Computed values

interstitial O at the Σ9 (221)[1-10] symmetric tilt grain boundary in fluorite CoSi2, 0.79 solute atoms per nm² | PBEsol + Landauer transport (remark: the same calculation in r2SCAN missed its lab check on pure metals' clean boundaries; may not be converged) | segregation-induced change in GB specific resistance: -0.11 fΩ m² | RA: 1.79 fΩ m² | R̄: 59.5 % | area-normalised Landauer conductance, G/A: 0.3323 ×10¹⁵ S/m²
bare Si(100), with buckled dimers (p(2×2)), F atom (in BF2; bonded to B; one of 2 alike) of reacted BF3 (split into BF2 (on Si) and F (on Si)), coverage 0.85 per nm² | HSE06 ΔSCF on r²SCAN+rVV10 geometries (remark: not checked against measurements; other products may be lower) | F 1s core-electron binding energy shift (ΔCEBE) relative to F bound to B in an isolated BF3 molecule: -2.96 eV
reaction Ru(acac)2(CO)2(g) + 6 Al(C2H5)3(g) → RuAl6(s) + 2 CH3CCC(CH3)O(g) + 11 C2H4(g) + 7 C2H6(g) + 2 CO(g) + H2(g) + 2 H2O(g), acac: acetylacetonate | ωB97M(2) with measured sublimation enthalpies and rev-vdW-DF2's formation energy of the solid (remark: the same calculation in ωB97M-V missed its lab check) | heat of reaction at 298 K (ΔH): 7.44 eV
F⁻ production by DEA to gas-phase CFCl3 with CCl3 as the neutral fragment | PBE0-D3(BJ)//ωB97X-D3(BJ) (remark: not checked against measurements) | thermodynamic threshold energy at 0 K: 1.10 eV